First-principles data

When a Si vacancy (charge +2; 1.4 Å into the 4H-SiC from the interface at the C face (000-1) of 4H-SiC; nearest its centre are C at 0.5 Å, C at 1.6 Å and C at 1.6 Å) in a stack of 4H-SiC with SiO2 films on its polar faces is calculated with PBEsol on HSE06 geometries (remark: atoms' shifts narrowly missed their lab check; one small model of the interface; atoms move off their sites), the defect-induced initial-state C 1s core-level shift for one atom 0.5 Å from the defect center is 2.93 eV, the defect-induced C 1s core-level binding energy shift (initial-state approximation, single atom at 1.6 Å from the defect centre, lower-valued of 2 groups there) is 1.97 eV, the initial-state contribution to the defect-induced C 1s binding-energy shift ΔEB, averaged over 2 atoms 1.6 Å from the defect center (algebraically higher of 2 distinct shifts at that distance) is 2.05 eV, the defect-induced initial-state O 1s core-level shift for one atom 2.6 Å from the defect center is 2.60 eV, the initial-state Si 2p shift from the defect for the 3rd highest-valued of 3 atom sorts at 3.0 Å from the defect's centre, averaged over 2 atoms is 1.00 eV and the initial-state Si 2p chemical shift caused by the defect, mean over 3 atoms at d = 3.0 Å from the defect's centre, the 2nd highest of 3 groups there is 1.08 eV.

We ran r2SCAN on the Si_Ga–V_Ga complex in wurtzite gallium nitride (net spin 1 μB at charge -1 and 0 μB at charge -2) (remark: from an extrapolated curve; such barriers missed their lab check, and real ones can be far lower) and found that its classical barrier for hole capture at charge state -2 (configuration-coordinate diagram) is 1.21 eV.